{"compound": "KCdZn2(BO3)2F", "space_group": "P-31c", "system": "(0001) surface, ending in half a plane of KF over Zn, from the bulk band edges", "method": "r²SCAN", "CBM depth below vacuum [eV]": 1.95}
{"compound": "2H-molybdenum diselenide", "method": "r2SCAN+rVV10", "minimum molybdenum–selenium bond distance d_min [Å]": 2.53}
{"compound": "Bi₃ScSe₆ (100) surface", "space_group": "P2₁/m, monoclinic", "system": "outermost layer Bi, subsurface Se, from the bulk band edges", "method": "r2SCAN+rVV10", "CBM depth below vacuum [eV]": 3.98}
{"compound": "Rb2TbYO4", "space_group": "P-3m1", "method": "r²SCAN", "ΔEf [eV/atom]": -2.95}
{"compound": "ordered Mg₀.₅Cd₀.₅O", "space_group": "R3̄m, rhombohedral", "system": "electron self-trapping", "method": "r²SCAN", "remark": "no self-trapped carrier was found", "trapping energy [eV]": 0.00}
{"compound": "zirconium triiodide (213̄0) surface", "space_group": "P6₃/mcm, hexagonal", "system": "outermost layer 0.5 I (out of ZrI), subsurface half a plane of I, half a plane of I, ZrI₀.₅ (out of ZrI) and I", "method": "r2SCAN+rVV10", "isotropic part of the surface stress tensor (positive for tension) [N/m]": -0.1}
{"compound": "Mg2PN3", "space_group": "Cmc21", "system": "S on N's site, site 8b at 0.14 0.2 0.55", "method": "HSE", "(1+/1-) transition level above the valence band [eV]": 3.38, "(1+/1-) transition level below the conduction band [eV]": 1.69}
{"compound": "wurtzite boron phosphide", "space_group": "P6₃mc, hexagonal", "system": "phosphorus antisite on the boron site, in the growth that favours it most", "method": "r2SCAN with HSE06 band edges", "formation energy E_f of the defect with charge +2 for a Fermi level at the top of the valence band [eV]": 1.15, "formation energy E_f of the defect with charge +1 for a Fermi level at the top of the valence band [eV]": 1.96, "formation energy E_f of the defect with charge 0 for a Fermi level at the top of the valence band [eV]": 3.37, "formation energy E_f of the defect with charge -1 for a Fermi level at the top of the valence band [eV]": 5.59}